AsHg6Sb3 [R-3m, no. 166], lattice parameters set to Cd6Sb3As values
functional: PBEsol
computed band gap: 0.00 eV

GePd4Si [P-6m2, no. 187]
functional: PBE
density of states N(E) averaged over approximately EF ± 0.2 eV: 0.499 states/eV per atom